Computed values

In2Ga2AlAs5 (space group R3m) by PET-OMAD-S (machine-learned potential) => min. optical phonon freq. at Γ (imag. as negative) 33.39 cm⁻¹
GeSiCSn (space group P6_3mc) by r2SCAN meta-GGA => mean density of states in a window of roughly ±0.4 eV centred on EF 0.051 states/eV per atom
WMoS3Se (space group Cm), nanosheet, 3 layers thick by DFT (PBE) => computed direct band gap 0.913 eV
AlNbO4 (space group P2_1), (100) face, 14.6 Å thick film by DFT (PBEsol) => surface energy σ 1.26 J m-2